First-principles data

According to transition-state theory on optB88-vdW//r2SCAN+rVV10 (no better than guessing on published processes), the initial uptake of bis(tert-butylimido)bis(dimethylamido)molybdenum after the inhibitor butanal (100 Pa; a full layer wherever it stays) on bare Mo(110) versus amorphous Si3N4 with 4.3 NH2 and 4.3 NH per nm² (precursor at 10 Pa) (remark: r2SCAN+rVV10 missed its lab check on sticking probabilities; first steps on ideal surfaces, not a film's selectivity; one patch of a glass that a learned potential made; the slab has a lower form; this approach missed its lab check on selectivity; uptake on Mo(110) may be too low) has a log10 of the Mo(110)/Si3N4 uptake rate ratio at 150 °C of -56.1, a log10 of the Mo(110)/Si3N4 uptake rate ratio at 250 °C of -45.8 and a log10 of the Mo(110)/Si3N4 uptake rate ratio at 350 °C of -38.8.